## α-cristobalite SiO2 in P41212, (100) surface, 5.0 Å film
PET-MAD-S 1.6 (machine-learned potential) results
surface energy: 0.8 J/m²
experiment: SiO2 (phase not stated): mean surface energy 0.307 J/m² (silica)

## LiCaN(010) surface in Pnma, 7.3 Å thick film
PBEsol results
VBM depth below vacuum: 3.1 eV

## Sn2GeSi in Cm, (010) surface, 11.0 Å film
rSCAN results
work function Φ: 4.2 eV

## SnPb2Mg3Se6 in C2/m
r²SCAN results
minimum interatomic distance: 2.770 Å

## fluorite-type titanium hydride(111) surface, 7.7 Å thick film
LDA results
remark: doubtful: it includes the strain energy of another functional's geometry
surface energy: 1.8 J/m²

## GeBiSbTeSe3, 2D sheet
HSE06@PBE results
remark: doubtful
CBM depth below vacuum: 4.6 eV

## BiSbTe3 in P2_1/m, 2D sheet, layer number N = 1
r²SCAN+D3(BJ) results
VBM depth below vacuum: 5.3 eV

## tetragonal diiron boride(101) surface, 4.8 Å thick film
PBE results
remark: doubtful: it includes the strain energy of another functional's geometry
surface energy: 2.6 J/m²

## ordered Ta0.5Nb0.5N in P-6m2, neutral vacant nitrogen site (Va(N)), supercell size: 36 atoms
PBEsol results
remark: doubtful: the average over energy may be far from the value at the Fermi level itself, and can even change the other way
DOS within ~0.4 eV of E_F: 0.269 states/eV per atom

## TlGa3Ge4Te4 in Cm, 2D sheet, layer number N = 1
PBE0+D3(BJ) results
calculated smallest direct gap: 1.784 eV

## wurtzite beryllium oxide in P6_3mc
LDA results
remark: doubtful: it includes the strain energy of another functional's geometry
formation energy per atom: -3.0 eV/atom
experiment: formation enthalpy -599 kJ/mol (298 K)

## TiFeCo2 in Fm-3m
EAM (force field) results
shear modulus (VRH average): 54.85 GPa
VRH-averaged elastic modulus E: 148.6 GPa
highest Gamma-point phonon wavenumber of the calculated cell: 319.7 cm^-1
Poisson's ratio (Hill): 0.354
polycrystalline longitudinal sound velocity: 5.759 km s⁻¹
transverse wave speed c_T in a polycrystalline solid: 2.736 km s⁻¹